DFT results

Formula & Space group & Method & Result \\
\hline
RbK4Cl5 & C2/m & r2SCAN+rVV10 & crystallographic density D_x 2.01 g/cm³; energy above the convex hull of competing phases 55 meV/atom; atomization energy per atom 3.34 eV per atom \\
rhombohedral TmMg3 & R-3m, rhombohedral & DFT-PBE & average volume per atom 24.7 Å³/atom \\